First-principles data

According to LDA on r²SCAN+rVV10 geometries, a slab model of the monoclinic HfO$_{2}$ (-111) surface (P21/c, free-standing, 4 cation layers) (without adsorbed species) (remark: not checked against measurements) has a surface energy (mean of both faces) of 1.4 J/m², a relative energy with the bulk monoclinic (P21/c) phase set to zero of 474.3 meV per cation and an absolute difference in E$_{vac}$ between the top and bottom surfaces of 0.00 eV.

According to LDA on r²SCAN+rVV10 geometries, a t-ZrO$_{2}$ (100) slab in vacuum (P42/nmc, 8 cation layers) (indices for (a, b, c) = (3.6, 3.6, 5.2) Å, 2 H$_{2}$O(ads) per 37 Å² on each side) (remark: the same calculation in r2SCAN+rVV10 missed its lab check) has a surface energy (mean of both faces, relative to the crystal and free H2O at 0 K) of 0.1 J/m².

At the PBEsol on r²SCAN+rVV10 geometries level, a free-standing (-111) film of 5 cation layers cut from monoclinic (P21/c) Hf0.5Zr0.5O2 (Hf and Zr in alternate planes, with 1 NH3 taken up on each face per 44 Å² cell) (remark: not checked against measurements) shows a surface energy (mean of both faces, relative to the crystal and free NH3 at 0 K) of 0.7 J/m², an E − E$_{ref}$ (ref.: bulk monoclinic P21/c with isolated NH$_{3}$ at 0 K) of 192.9 meV per cation and a ΔE per adsorbed NH$_{3}$ with respect to the clean film (negative when adsorption is favored) of -1.164 eV.